First-principles data

Task: estimate the PET-OMat-S (machine-learned potential) result for SnSi6C (Cm).
Answer: heat of formation 0.21 eV/atom

Task: estimate the HSE06 hybrid DFT result for Hg2Zn3S3Te2 (Cm, monoclinic).
Answer: heat of formation -0.53 eV/atom

Task: estimate the DFT (PBEsol) result for InGa3Al4N2P6 (Cm, monoclinic).
Answer: heat of formation -0.28 eV/atom

Q: What does DFT-LDA give for MgScTiS4 (Imma, orthorhombic) (remark: doubtful: it includes the strain energy of another functional's geometry)?
A: The heat of formation is -1.70 eV/atom.

Q: What does DFT (PBEsol) give for NbNi2Al5 (I4/mmm, tetragonal)?
A: The heat of formation is -0.53 eV/atom.

Q: What does MACE-MPA-0 (machine-learned potential) give for Mo3WAu8 (Imm2, orthorhombic)?
A: The heat of formation is 0.29 eV/atom.

Task: estimate the HSE06 hybrid DFT result for La6NbO12 (R-3, rhombohedral) (remark: doubtful: it includes the strain energy of another functional's geometry).
Answer: heat of formation -3.29 eV/atom

Q: What does MACE-MPA-0+D3(BJ) (machine-learned potential) give for RuIn3 (P42/mnm)?
A: The heat of formation is -0.12 eV/atom.

Task: estimate the r2SCAN meta-GGA result for Hf4Ti4C5 (R3m, rhombohedral).
Answer: heat of formation -0.88 eV/atom

Q: What does SevenNet-l3i5 (machine-learned potential) give for AuAsTe (Pnma, orthorhombic)?
A: The heat of formation is -0.01 eV/atom.

Q: What does PET-MAD-S 1.6 (machine-learned potential) give for AuAgIn4 (P4/mmm, tetragonal)?
A: The heat of formation is -0.16 eV/atom.

Task: estimate the SevenNet-0 (machine-learned potential) result for CoNi5In2 (I4/mmm).
Answer: heat of formation -0.01 eV/atom

Task: estimate the rev-vdW-DF2 result for Sc5SiTe5 (C2/m, monoclinic) (remark: doubtful: it includes the strain energy of another functional's geometry).
Answer: heat of formation -1.26 eV/atom

Task: estimate the r2SCAN meta-GGA result for Na2AlScTeSe3 (C2/m, monoclinic).
Answer: heat of formation -1.36 eV/atom

Q: What does r2SCAN+SOC give for PdAg5 (Cmmm, orthorhombic) (remark: doubtful: it includes the strain energy of another functional's geometry)?
A: The heat of formation is -0.05 eV/atom.

Task: estimate the PET-OMat-S (machine-learned potential) result for MnNi5 (P-62m, hexagonal).
Answer: heat of formation -0.05 eV/atom

Q: What does vdW-DF3-opt2 give for CaSnN2 (R-3m, rhombohedral) (remark: doubtful: it includes the strain energy of another functional's geometry)?
A: The heat of formation is -0.63 eV/atom.

Task: estimate the HSE06 hybrid DFT result for Zr3GaC (Cmcm, orthorhombic).
Answer: heat of formation -0.81 eV/atom

Task: estimate the DFT-LDA result for GeSb2Se4 (R3m, rhombohedral).
Answer: heat of formation -0.24 eV/atom

Q: What does HSE06 hybrid DFT give for SrCa3SiGe (Pm, monoclinic)?
A: The heat of formation is -0.56 eV/atom.

Task: estimate the BEEF-vdW result for Hf2CuGa2 (P4/mbm) (remark: doubtful: it includes the strain energy of another functional's geometry).
Answer: heat of formation -0.35 eV/atom

Task: estimate the DFT-LDA result for Cs2BeO2 (C2/m, monoclinic) (remark: doubtful: it includes the strain energy of another functional's geometry).
Answer: heat of formation -2.07 eV/atom

Q: What does PET-OMAD-S (machine-learned potential) give for a 2D sheet of Hf4NbS10 (C2/m, monoclinic) (layer number N = 1) (remark: doubtful: it includes the strain energy of another functional's geometry)?
A: The heat of formation is -1.46 eV/atom.

Task: estimate the r2SCAN meta-GGA result for V2WSi3Ge3 (C2, monoclinic).
Answer: heat of formation -0.18 eV/atom

Task: estimate the HSE06 hybrid DFT result for Ti3Fe5RuSi2Ge (Cm, monoclinic).
Answer: heat of formation -0.37 eV/atom

Task: estimate the rev-vdW-DF2 result for Hf3S3Se2Te (Cm, monoclinic).
Answer: heat of formation -1.44 eV/atom

Q: What does r2SCAN meta-GGA give for SnGeSe3 (P21/c, monoclinic) (remark: doubtful: it includes the strain energy of another functional's geometry)?
A: The heat of formation is -0.37 eV/atom.

Q: What does SevenNet-0 (machine-learned potential) give for CeCoSb2 (P4/nmm)?
A: The heat of formation is -0.66 eV/atom.

Task: estimate the r2SCAN meta-GGA result for Mg2Pd5Al (Pbam, orthorhombic).
Answer: heat of formation -0.77 eV/atom

Q: What does BLYP give for In2SnSiO6 (P31m, trigonal)?
A: The heat of formation is -1.61 eV/atom.

Task: estimate the DFT-LDA result for Sr4CaTe5 (I4/mmm, tetragonal) (remark: doubtful: it includes the strain energy of another functional's geometry).
Answer: heat of formation -1.83 eV/atom

Task: estimate the DFT-LDA result for a 2D sheet of ScBi2SbSe6 (Cm, monoclinic) (layer number N = 1) (remark: doubtful: it includes the strain energy of another functional's geometry).
Answer: heat of formation -0.61 eV/atom